Task: estimate the CHGNet 0.3.0 (machine-learned potential) result for monoclinic CuGaW<sub>2</sub>O<sub>8</sub> (#3).
Answer: bulk modulus 133 GPa

Q: What does WC give for CsMgF3 (Pm-3m)?
A: The bulk modulus is 69 GPa.

Task: estimate the CHGNet 0.3.0 (machine-learned potential) result for Si.
Answer: bulk modulus 70 GPa
In experiments on it, the bulk modulus is 99 GPa (diamond).

Task: estimate the MACE-MPA-0 (machine-learned potential) result for cubic MoNbCo<sub>4</sub> (#216).
Answer: bulk modulus 212 GPa